Relaxed structures from a DFT study of interstitial N near the interface of SiO2 on Si3N4

They can include metastable forms and reference structures, such as a clean host or a free molecule. Learned potentials proposed many of the starting structures, and made any amorphous part.

A periodic cell (H22N163O150Si194, charge -3), relaxed in HSE06:
529
Lattice="11.3 11.3 0 -11.3 11.3 0 0.0291 0.0511 25.4063" pbc="T T T"
Si 1.044 19.231 -0.002
O -4.994 10.15 0.134
O 6.311 10.14 0.137
Si -4.434 8.627 0.24
O -2.277 5.907 0.341
N 1.811 6.491 0.341
Si 6.875 8.622 0.255
Si -8.085 9.724 0.311
Si 3.23 9.732 0.303
O -0.817 10.597 0.336
O 10.513 10.583 0.315
N -0.571 7.878 0.415
O -2.309 17.227 0.385
N 1.793 17.767 0.367
N -0.581 19.164 0.45
Si -1.649 2.262 0.681
Si -1.666 13.559 0.713
O 4.999 5.922 0.797
N -7.103 8.37 0.811
N 4.201 8.37 0.816
O 5.001 17.224 0.789
O -0.201 2.961 0.932
N 1.684 9.28 0.861
O -0.213 14.252 0.941
N 1.681 20.559 0.888
Si 1.163 2.032 1.055
N -7.52 11.143 1.082
N 3.792 11.148 1.075
Si 1.157 13.328 1.072
Si -5.167 16.102 1.1
Si 6.134 16.103 1.084
N -2.978 3.112 1.272
Si 3.486 3.843 1.325
Si -5.789 10.913 1.282
Si 5.519 10.916 1.279
N -2.997 14.406 1.309
Si 3.486 15.135 1.339
Si -1.281 6.632 1.393
Si -1.293 17.92 1.44
N -5.031 12.342 1.619
N 6.281 12.345 1.599
O -8.732 13.849 1.664
O 2.563 13.844 1.681
N -6.208 14.817 1.726
N 5.1 14.819 1.722
N -4.672 7.966 1.818
N 6.636 7.962 1.837
N -2.037 12.18 1.845
N 9.273 12.179 1.795
Si -0.678 11.137 1.898
Si 10.63 11.136 1.875
N -0.078 5.534 1.981
Si 1.542 6.157 1.966
N -0.1 16.806 2.019
Si 1.523 17.43 1.991
Si -3.526 12.905 2.088
Si 7.787 12.912 2.052
N 0.69 0.887 2.199
N 0.676 12.188 2.218
N 2.718 4.971 2.33
N 2.716 16.261 2.346
N -4.171 5.295 2.414
Si -6.262 8.417 2.377
Si 5.042 8.423 2.384
N -4.188 16.585 2.443
Si 1.322 9.21 2.567
Si 1.307 20.487 2.588
Si -5.785 13.457 2.725
Si 5.532 13.457 2.719
Si -3.241 3.907 2.789
N -0.306 9.772 2.849
N -6.091 10.06 2.793
N 5.215 10.064 2.79
Si -3.263 15.198 2.827
N -0.312 21.079 2.843
N -2.138 7.154 2.859
H -1.014 9.05 2.923
Si -7.543 11.021 2.883
Si 3.767 11.034 2.88
N -2.148 18.407 2.924
Si -3.893 6.935 2.951
Si -3.903 18.224 2.978
H -1.029 20.378 2.982
N 1.504 7.561 3.068
N 1.471 18.839 3.098
Si -0.302 4.648 3.437
N -4.232 13.849 3.416
N 7.096 13.857 3.377
H 3.616 6.915 3.474
N -8.909 10.181 3.508
N 2.391 10.201 3.492
Si -0.319 15.912 3.477
H 3.616 18.197 3.47
N -6.995 12.566 3.627
N 4.321 12.569 3.614
N 0.878 3.43 3.723
N -1.784 3.892 3.709
N -6.897 7.489 3.681
N 4.417 7.487 3.688
N 0.878 14.717 3.737
Si 0.705 1.694 3.822
Si 2.382 4.242 3.843
Si 0.721 12.986 3.844
N -1.808 15.138 3.754
Si 2.387 15.522 3.858
H -1.559 13.16 4.132
H -1.561 1.915 4.167
N -0.836 1.259 4.416
Si -1.624 6.782 4.5
N -0.817 12.565 4.464
N -0.128 6.035 4.607
N -4.482 7.421 4.556
N 6.823 7.368 4.593
Si -1.65 18.001 4.57
N 2.418 5.668 4.721
Si 1.362 6.935 4.724
N 2.414 16.942 4.743
N -0.14 17.283 4.655
Si 1.349 18.195 4.753
N -9.343 12.431 4.887
N 1.981 12.437 4.885
N 3.424 3.519 4.984
N -2.845 5.634 5.034
N 3.453 14.807 4.976
Si -9.404 10.703 5.104
Si 1.92 10.715 5.109
Si 3.553 13.144 5.125
Si -7.786 13.156 5.104
H 7.529 13.818 5.107
N -2.878 16.835 5.12
Si -6.058 7.208 5.157
Si 5.238 7.2 5.173
H -3.898 13.763 5.204
Si -2.225 4.129 5.433
Si -2.272 15.309 5.48
N 0.36 10.414 5.706
Si 10.274 11.553 5.735
N 0.336 21.675 5.651
N -2.022 7.83 5.813
Si -0.98 11.61 5.82
Si -3.503 6.897 5.892
N 8.141 14.125 5.866
Si -3.524 18.131 5.946
N -2.037 19.035 5.888
Si 3.297 4.982 5.961
N 4.857 5.651 6.019
H 5.603 10.644 6.003
N -3.254 14.005 5.962
Si 3.337 16.256 5.962
N 4.878 16.973 5.99
N 1.862 7.695 6.214
N -8.237 10.114 6.24
N 3.104 10.137 6.204
N 8.937 10.609 6.197
N 1.872 18.951 6.239
N -2.37 10.708 6.285
H -5.764 10.666 6.417
H -0.437 16.268 6.386
H -0.491 5.182 6.459
N -6.237 8.276 6.549
N 5.058 8.259 6.553
N -1.145 4.447 6.682
N -7.147 12.819 6.677
N 4.213 12.783 6.655
N -1.122 15.579 6.668
Si -7.945 8.492 6.819
Si 3.362 8.544 6.817
Si 4.481 11.084 6.826
Si -1.988 9.111 6.897
Si -2.045 20.374 6.91
Si -7.038 11.114 6.969
N -0.595 0.815 7.267
N -0.521 12.143 7.344
N 2.257 5.145 7.356
N -4.287 6.555 7.354
Si 0.395 10.644 7.427
Si 7.478 13.765 7.399
N 2.344 16.391 7.388
Si 5.814 16.537 7.398
Si -5.528 16.556 7.44
N -4.322 17.835 7.407
Si 0.322 21.908 7.365
N 6.837 12.226 7.464
N 6.077 14.841 7.55
Si 7.88 10.958 7.608
Si -3.854 13.781 7.552
N -5.266 14.824 7.642
Si 1.825 6.775 7.733
N -3.614 9.158 7.703
N 7.646 9.173 7.687
Si -3.346 10.893 7.742
Si -4.967 8.119 7.839
Si 1.876 18.013 7.764
Si 6.308 8.137 7.858
N -4.542 12.164 7.911
N -0.537 9.282 7.95
N -0.566 20.56 7.955
N -9.709 11.491 8.128
Si 4.785 13.738 8.122
Si -6.655 13.835 8.087
N 0.541 3.139 8.248
Si -1.086 3.814 8.237
N 3.176 7.64 8.312
N 1.639 11.486 8.286
N 0.604 14.431 8.29
Si -1.024 15.057 8.262
N 3.198 18.94 8.336
Si 0.469 1.471 8.385
N -2.381 2.725 8.439
N 4.316 10.566 8.454
Si 0.53 12.774 8.509
N -2.397 14.009 8.492
Si 1.912 4.043 8.616
N -7.118 10.835 8.69
Si 2.034 15.258 8.659
N 4.945 16.806 8.831
N 4.871 5.492 8.855
N 0.548 6.915 8.904
N 3.271 14.186 8.907
N -8.078 14.366 8.867
N 0.601 18.202 8.92
N 8.729 11.201 9.105
N -2.481 11.148 9.187
Si -5.674 11.661 9.236
Si 0.242 8.573 9.29
Si 2.761 10.715 9.321
Si 0.238 19.851 9.277
Si 4.291 6.974 9.447
Si -8.747 10.951 9.415
Si 4.342 18.264 9.447
N -5.662 8.125 9.453
N 5.635 8.061 9.486
Si 9.323 12.759 9.52
N -1.126 4.863 9.6
Si -1.962 12.753 9.583
N -1.041 16.122 9.602
H -6.056 16.226 9.606
H 5.274 16.189 9.564
Si 5.074 11.516 9.72
N -6.253 13.147 9.708
N 5.28 13.159 9.656
N 1.731 9.405 9.802
N 1.681 20.814 9.845
N -0.284 1.22 9.93
N -0.331 12.555 9.982
N 1.662 4.818 10.148
N 1.804 16.133 10.139
H -1.913 4.702 10.211
Si 0.204 5.741 10.19
H -1.856 16.071 10.193
Si 0.314 16.981 10.197
N -4.883 10.636 10.298
N 6.354 10.591 10.34
Si -7.793 13.583 10.405
Si 3.465 13.407 10.524
Si 7.909 11.225 10.593
N 3.544 11.614 10.563
N -8.944 12.275 10.65
Si -3.303 11.181 10.678
Si -5.452 9.116 10.84
N -0.399 8.735 10.876
Si 5.893 9.046 10.87
N 8.383 12.902 10.936
N -0.391 19.911 10.87
N 3.824 6.471 11.036
H -2.516 7.115 11.015
N -2.971 12.88 10.954
N 3.931 17.759 11.037
H -2.479 18.245 11.047
O 1.812 13.307 11.14
Si 0.59 0.816 11.328
Si 2.867 5.024 11.34
Si 3.019 16.244 11.346
Si 1.173 9.316 11.418
Si 1.168 20.458 11.445
Si 0.492 12.439 11.463
Si -1.34 7.602 11.746
N -7.699 14.774 11.7
N 3.831 14.76 11.697
N -0.163 6.295 11.815
N -0.088 17.491 11.828
Si -1.3 18.757 11.756
O -4.27 8.747 11.927
O 7.085 8.679 11.935
N -6.844 9.133 11.912
N 4.513 9.093 11.944
N 0.992 10.835 12.147
N 8.664 10.754 12.126
N -10.396 10.633 12.239
N -2.662 10.795 12.245
Si -7.534 7.585 12.316
Si 3.727 7.62 12.322
N 2.016 8.074 12.386
Si 9.044 12.443 12.417
N 2.041 19.278 12.395
Si -2.335 12.528 12.495
N -0.545 1.563 12.553
N -0.696 12.983 12.631
O 2.174 5.453 12.761
O 2.332 16.72 12.758
Si 1.119 6.683 12.904
O -5.73 16.005 12.949
Si 1.188 17.839 12.93
Si 7.448 9.931 12.958
Si -3.907 9.953 13
N -5.276 11.049 13.032
N 6.093 11.044 13.04
O 5.663 16.023 13.002
Si -6.848 14.834 13.239
N -1.701 8.214 13.31
Si -6.73 10.202 13.307
Si 4.611 10.227 13.292
Si 4.541 14.825 13.283
N -1.679 19.395 13.301
H -1.14 9.036 13.51
O -8.087 11.067 13.501
O 3.271 11.086 13.539
H -1.082 20.185 13.521
O 8.056 12.9 13.646
O -3.421 13.015 13.626
O -6.053 13.495 13.59
Si 1.67 10.861 13.715
O 5.437 13.54 13.66
N -6.628 7.046 13.776
N 4.604 7.009 13.774
Si -9.651 10.707 13.762
Si -5.271 5.961 13.946
O -3.83 6.771 13.91
Si -4.9 12.448 13.94
Si -5.333 17.241 13.923
O -3.885 18.031 13.905
Si 6.522 12.428 13.954
Si 0.077 1.856 14.091
Si 0.032 13.345 14.15
O 1.134 3.069 14.171
N 0.916 14.682 14.316
O 0.797 6.95 14.485
Si -2.892 7.977 14.512
O 0.927 11.999 14.516
O 0.851 18.143 14.503
Si -2.894 19.217 14.488
O 3.531 3.771 14.6
N 7.604 9.435 14.613
O 1.377 9.527 14.597
O -10.4 11.852 14.588
O 3.594 15.035 14.619
N -3.761 9.461 14.65
O 1.439 20.704 14.665
N -6.481 9.545 14.91
N 4.885 9.53 14.879
O -1.069 2.134 15.176
Si 4.489 7.928 15.232
O -1.232 13.19 15.174
Si -6.795 7.914 15.252
O -5.135 16.446 15.335
Si 2.187 3.296 15.389
O -5.059 5.203 15.376
Si 1.471 8.138 15.387
Si 2.147 14.671 15.386
Si 1.509 19.296 15.438
O -4.976 11.845 15.461
O 6.446 11.81 15.472
Si -5.046 10.206 15.622
Si 6.316 10.176 15.597
O 2.989 7.749 15.779
O 3.031 18.946 15.83
O -2.204 19.048 15.941
O -2.191 7.804 15.96
O -8.915 13.187 16.227
O 5.569 7.382 16.347
O 2.42 13.226 16.251
O 1.48 4.371 16.429
O -5.701 7.425 16.377
O 1.66 15.739 16.634
Si -4.989 17.273 16.709
Si -1.077 1.988 16.771
O -0.823 5.827 16.836
Si -4.97 6.014 16.755
O 0.781 8.317 16.838
Si -1.083 13.235 16.752
O -0.782 17.118 16.836
O 0.81 19.536 16.873
Si -2.006 6.846 17.24
O -5.134 10.002 17.246
O 6.184 9.954 17.224
O 8.745 12.838 17.164
Si -2.005 18.082 17.215
O 0.074 0.983 17.275
Si 1.699 12.247 17.332
O 0.089 12.271 17.297
O -2.546 12.802 17.254
O -3.493 17.406 17.323
Si 0.171 4.677 17.372
O -3.485 6.18 17.39
Si -9.621 12.202 17.356
O -0.739 14.671 17.364
Si 0.226 15.954 17.367
O -0.768 3.383 17.486
O -9.349 10.581 17.48
O 1.985 10.609 17.461
O -5.831 16.434 17.765
O 5.496 16.45 17.794
Si 1.22 9.302 18.059
Si 1.212 20.545 18.082
O -6.606 14.094 18.383
O 4.714 14.088 18.393
Si -5.455 10.785 18.629
Si 5.848 10.761 18.591
Si -3.322 13.098 18.605
Si 7.979 13.08 18.551
O 7.295 14.547 18.616
O -4.018 14.563 18.624
O -1.669 18.82 18.643
O -1.616 7.559 18.659
O -0.186 9.744 18.748
O 6.853 11.987 18.72
O -9.03 12.875 18.712
O 2.273 12.863 18.734
Si -5.492 15.216 18.746
O -0.207 20.991 18.735
O -6.919 11.462 18.771
O 4.401 11.461 18.753
O -4.475 12.025 18.791
Si 5.818 15.209 18.753
O 0.567 5.07 18.875
O 0.437 16.326 18.929
O 2.088 8.411 19.15
Si -7.47 12.945 19.125
Si 3.83 12.939 19.117
O 2.089 19.698 19.186
Si -1.299 8.888 19.546
Si -1.329 20.137 19.532
O 9.061 12.784 19.711
O -2.722 9.608 19.795
O 8.566 9.586 19.781
O -2.269 12.841 19.793
O -5.255 9.837 19.937
O 6.04 9.828 19.917
O 3.831 6.583 20.202
O -5.571 15.928 20.189
O 5.748 15.909 20.205
O 3.829 17.858 20.208
Si 2.491 7.49 20.437
Si 0.725 4.975 20.472
Si 0.69 16.245 20.498
Si 2.486 18.752 20.462
O 1.829 3.818 20.712
O -7.391 13.418 20.668
O 3.91 13.406 20.668
O 1.805 15.097 20.734
Si 7.365 9.839 20.849
O 1.303 6.448 20.877
Si -3.925 9.845 20.866
O 1.295 17.719 20.89
O -0.707 20.032 21.045
Si 4.827 5.63 21.076
O -0.678 8.774 21.056
Si 4.826 16.903 21.081
Si 8.969 12.277 21.241
O -0.653 4.549 21.273
Si -2.347 12.297 21.305
O -0.67 15.84 21.345
Si 3.123 3.256 21.497
O -3.638 11.313 21.543
O 7.661 11.32 21.497
Si 3.11 14.533 21.497
O 10.231 11.345 21.622
O -1.064 11.38 21.649
O 2.852 8.469 21.69
O 2.848 19.727 21.72
O 3.971 4.561 21.952
O -5.529 6.529 21.985
O 5.783 6.542 21.98
O -4.036 8.696 22.003
O 7.264 8.706 22.007
O 8.97 13.696 22.028
O 3.965 15.837 21.951
O -2.361 13.697 22.125
Si -0.474 21.234 22.136
Si -0.454 9.975 22.15
Si -1.26 3.552 22.444
O 1.122 10.283 22.388
O 1.103 21.538 22.37
Si -1.268 14.845 22.51
O -8.643 13.776 22.807
O 2.651 13.756 22.814
Si -4.502 7.395 22.872
Si 6.809 7.4 22.879
O -0.01 2.7 22.986
Si 2.19 9.21 22.955
O -0.021 13.976 23.031
Si 2.172 20.481 22.968
O -3.222 6.478 23.267
O -3.218 17.773 23.281
O -1.164 9.468 23.504
O -1.175 20.736 23.5
Si 1.407 2.955 23.678
O -1.98 4.33 23.669
Si 1.409 14.236 23.694
O -1.964 15.634 23.743
O 1.455 4.632 23.75
O 1.282 8.145 23.78
O 1.45 15.914 23.767
O 1.263 19.431 23.809
O 3.688 6.548 24.009
O 3.666 17.845 24.02
O -8.096 9.812 24.061
O 3.233 9.814 24.052
Si -2.97 5.362 24.429
N -5.194 7.788 24.388
N 6.12 7.782 24.4
Si -2.972 16.672 24.462
Si 2.547 5.514 24.583
Si 2.536 16.801 24.601
H -1.732 1.84 24.711
H -1.771 13.123 24.75
O 1.505 1.895 24.898
O 1.512 13.184 24.92
O -4.378 4.769 25.015
O -4.38 16.067 25.034
Si -6.596 7.166 25.139
Si 4.711 7.167 25.144
Si -1.342 9.277 25.093
Si -1.335 20.561 25.096
O 3.357 4.243 25.181
O 3.356 15.537 25.195
O -2.861 8.882 25.343
Si 1.084 8.003 25.374
O 8.445 8.887 25.361
